Calculated properties

Calculations on SnW4S3Se7 [P3m1] with GFN1-xTB (tight binding) yield an elastic constant C33 of 111.1 GPa, an elastic constant C44 of 16.85 GPa and a ν_VRH of 0.295.